DFT results

CaO₆Rh₂ in P3̄1m by r2SCAN (remark: doubtful) → elastic tensor component C44 38.30 GPa, νH 0.374, longitudinal wave velocity of the polycrystalline aggregate 5.483 km/s, speed of sound (shear waves, polycrystal) 2.456 km/s, Debye temperature (elastic) 354.2 K
InNiRuSc in F4̄3m by PBEsol → elastic tensor component C44 81.25 GPa, directionally averaged bare plasma frequency 3.090 eV, ρ × λ (directional average) 23.48 10⁻¹⁶ Ω m², νH 0.320, longitudinal wave velocity of the polycrystalline aggregate 5.275 km/s, speed of sound (shear waves, polycrystal) 2.712 km/s
ordered Hg₀.₈Cd₀.₂Te in I4̄m2 by PBEsol → elastic tensor component C44 20.24 GPa, νH 0.349, longitudinal wave velocity of the polycrystalline aggregate 2.845 km/s, speed of sound (shear waves, polycrystal) 1.369 km/s, Debye temperature (elastic) 140.7 K
Bi4P2Se3 in P-3m1 by PET-MAD-S 1.6+D3(BJ) (machine-learned potential) → elastic tensor component C44 28.54 GPa, νH 0.257
AgOSc in P4/nmm by MACE-MPA-0 (machine-learned potential) → elastic tensor component C44 14.98 GPa, νH 0.282, longitudinal wave velocity of the polycrystalline aggregate 3.933 km/s, speed of sound (shear waves, polycrystal) 2.166 km/s, Debye temperature (elastic) 284.5 K
MgIn2GeO6 in R3 by SevenNet-0+D3(BJ) (machine-learned potential) → elastic tensor component C44 62.95 GPa, νH 0.297, longitudinal wave velocity of the polycrystalline aggregate 6.151 km/s, speed of sound (shear waves, polycrystal) 3.303 km/s, Debye temperature (elastic) 489.9 K
F₆Li₂Ti in P3̄1m by PET-MAD-S 1.6+D3(BJ) (machine-learned potential) → elastic tensor component C44 53.70 GPa, νH 0.223, longitudinal wave velocity of the polycrystalline aggregate 6.261 km/s, speed of sound (shear waves, polycrystal) 3.737 km/s, Debye temperature (elastic) 574.2 K
Sc₂Zn₂Zr in I4/mmm by SevenNet-l3i5 (machine-learned potential) → elastic tensor component C44 27.00 GPa, νH 0.360, longitudinal wave velocity of the polycrystalline aggregate 4.317 km/s, speed of sound (shear waves, polycrystal) 2.018 km/s, Debye temperature (elastic) 248.2 K
In7As2Sb5 in R3m by PET-MAD-S 1.6 (machine-learned potential) → elastic tensor component C44 19.50 GPa, νH 0.294, Vickers hardness (empirical model) 3.347 GPa, longitudinal wave velocity of the polycrystalline aggregate 3.679 km/s, speed of sound (shear waves, polycrystal) 1.987 km/s, Debye temperature (elastic) 205.8 K
Al₃Cu₂Rh in P3̄m1 by PET-MAD-S 1.6 (machine-learned potential) → elastic tensor component C44 54.55 GPa, νH 0.296, longitudinal wave velocity of the polycrystalline aggregate 5.841 km/s, speed of sound (shear waves, polycrystal) 3.143 km/s, Debye temperature (elastic) 444.7 K
YNiGa2Al4 in P4/mmm by MACE-MPA-0 (machine-learned potential) → elastic tensor component C44 48.73 GPa, νH 0.267, longitudinal wave velocity of the polycrystalline aggregate 5.621 km/s, speed of sound (shear waves, polycrystal) 3.167 km/s, Debye temperature (elastic) 404.0 K
Ge₇Pb in I4̄2m by PET-OMat-S (machine-learned potential) → elastic tensor component C44 41.87 GPa, νH 0.228, longitudinal wave velocity of the polycrystalline aggregate 4.054 km/s, speed of sound (shear waves, polycrystal) 2.406 km/s, Debye temperature (elastic) 267.3 K
C₂Ge₂TaV₃ in P3m1 by MACE-MPA-0 (machine-learned potential) → elastic tensor component C44 115.3 GPa, νH 0.276, longitudinal wave velocity of the polycrystalline aggregate 6.250 km/s, speed of sound (shear waves, polycrystal) 3.478 km/s, Debye temperature (elastic) 497.6 K
AlPd₆Y in P4/mmm by MACE-MPA-0 (machine-learned potential) → elastic tensor component C44 64.06 GPa, νH 0.342, longitudinal wave velocity of the polycrystalline aggregate 4.610 km/s, speed of sound (shear waves, polycrystal) 2.259 km/s, Debye temperature (elastic) 296.6 K
ordered Cd₀.₅Zn₀.₅Se₀.₇₅Te₀.₂₅ in R3m by PET-OMAD-S (machine-learned potential) → elastic tensor component C44 16.17 GPa, νH 0.341, longitudinal wave velocity of the polycrystalline aggregate 3.730 km/s, speed of sound (shear waves, polycrystal) 1.833 km/s, Debye temperature (elastic) 205.2 K
AlCLaO in R3̄m by SevenNet-l3i5+D3(BJ) (machine-learned potential) → elastic tensor component C44 73.43 GPa, νH 0.284, longitudinal wave velocity of the polycrystalline aggregate 6.364 km/s, speed of sound (shear waves, polycrystal) 3.495 km/s, Debye temperature (elastic) 470.8 K
MoNiRu in P-6m2 by SevenNet-0 (machine-learned potential) → elastic tensor component C44 36.74 GPa, νH 0.398, longitudinal wave velocity of the polycrystalline aggregate 6.096 km/s, speed of sound (shear waves, polycrystal) 2.507 km/s, Debye temperature (elastic) 354.9 K
SiZn₂ in P3̄m1 by PBEsol → elastic tensor component C44 17.22 GPa, directionally averaged bare plasma frequency 11.83 eV, bare in-plane plasma frequency ωp,ab 11.73 eV, c-axis unscreened plasma energy 12.03 eV, ρ × λ (directional average) 5.634 10⁻¹⁶ Ω m², ρ0λ within the basal plane 5.660 10⁻¹⁶ Ω m²
VNiGa2 in P4/mmm by PET-OMat-S (machine-learned potential) → elastic tensor component C44 92.14 GPa, νH 0.322, longitudinal wave velocity of the polycrystalline aggregate 5.348 km/s, speed of sound (shear waves, polycrystal) 2.743 km/s, Debye temperature (elastic) 386.7 K
Br₆CaPt in R3̄ by PET-OMat-S (machine-learned potential) → elastic tensor component C44 13.51 GPa, νH 0.272, longitudinal wave velocity of the polycrystalline aggregate 2.597 km/s, speed of sound (shear waves, polycrystal) 1.453 km/s, Debye temperature (elastic) 154.5 K
CGe₂Si₂ in R3m by PET-OMAD-S (machine-learned potential) → elastic tensor component C44 44.23 GPa, νH 0.281, Vickers hardness (empirical model) 7.682 GPa, longitudinal wave velocity of the polycrystalline aggregate 6.256 km/s, speed of sound (shear waves, polycrystal) 3.454 km/s, Debye temperature (elastic) 449.0 K
Ba₄Ge₄LiZn₃ in I4̄2m by PET-OMat-S (machine-learned potential) → elastic tensor component C44 15.37 GPa, νH 0.230, longitudinal wave velocity of the polycrystalline aggregate 3.285 km/s, speed of sound (shear waves, polycrystal) 1.945 km/s, Debye temperature (elastic) 212.7 K
CaWO4 in I41/a by PET-OMAD-S (machine-learned potential) → elastic tensor component C44 28.22 GPa, νH 0.348, longitudinal wave velocity of the polycrystalline aggregate 4.367 km/s, speed of sound (shear waves, polycrystal) 2.108 km/s, Debye temperature (elastic) 301.5 K [measured: C44 34 GPa (single crystal, 293 K), Poisson's ratio 0.299 (tetragonal, 293 K, Hill average of measured adiabatic single-crystal elastic constants), longitudinal speed of sound 4.697 km/s (tetragonal, 293 K, Hill average of single-crystal elastic constants), transverse speed of sound 2.472 km/s (tetragonal, 293 K, Hill average of single-crystal elastic constants), Debye temperature 348.1 K (tetragonal, 295 K, from elastic constants, Hill average of measured adiabatic single-crystal elastic constants)]
Al₂CoCu in Fm3̄m by HSE06 → elastic tensor component C44 117.8 GPa, νH 0.317, longitudinal wave velocity of the polycrystalline aggregate 6.414 km/s, speed of sound (shear waves, polycrystal) 3.320 km/s, Debye temperature (elastic) 482.4 K